First-principles data

RPBE + defect scattering theory predicts that C in an interstitial position paired with a missing Ti atom in titanium disilicide (TiSi₂) (space group Fddd) (in a hole beside the vacant site, with a the shortest axis and c the longest) (remark: not checked against measurements) has a Δρ0,avg/c in the dilute limit of 44.1 μΩ cm per at.%.

r²SCAN + defect scattering theory predicts that an additional atom of lutetium in Al₃Lu (space group Pm3̄m) (occupying an Al site after displacing its Al atom) (remark: not checked against measurements; less reliable, as a host atom has left its site; another form may be the real one) has a residual resistivity per atomic percent in the dilute limit of 28.8 μΩ cm per at.%.

LAK + defect scattering theory gives an additional atom of chlorine in cobalt disilicide (CoSi₂) (space group Fm3̄m) (occupying a Co site after displacing its Co atom) (remark: not checked against measurements; less reliable, as a host atom has left its site; probably only metastable against splitting into two defects) a residual resistivity per atomic percent in the dilute limit of 22.7 μΩ cm per at.%.

LAK + defect scattering theory gives Cl at a vacancy of Cu near Cu on Al's site in CuAl (space group C2/m) (in place of one Al atom on the 2d site, with β = 125°) (remark: not checked against measurements) a Δρ0,avg/c in the dilute limit of 27.6 μΩ cm per at.%.

RPBE + defect scattering theory gives interstitial O next to a vacancy of Cu in CuAl2 (space group I4/mcm) (remark: not checked against measurements) a Δρ0,avg/c in the dilute limit of 10.4 μΩ cm per at.%.

LAK + defect scattering theory gives interstitial Cl in PtSi (space group Pnma) (having pushed one Pt off its site) (remark: not checked against measurements; the crystal distorts easily, so it may depend on the cell; less reliable, as a host atom has left its site; may depend on the cell's size) a Δρ0,avg/c in the dilute limit of 67.7 μΩ cm per at.%.

PBEsol + defect scattering theory predicts that O in an interstitial position paired with a missing Hf atom in Al₃Hf (space group I4/mmm) (TiAl3 prototype, Pearson symbol tI8) (remark: not checked against measurements) has a Δρ0,avg/c in the dilute limit of 36.8 μΩ cm per at.%.

r²SCAN + defect scattering theory predicts that N in an interstitial position paired with a missing Si atom in osmium monosilicide (OsSi) (space group Pm3̄m) (remark: not checked against measurements; spin-orbit coupling would change it) has a residual resistivity per atomic percent in the dilute limit of 17.7 μΩ cm per at.%.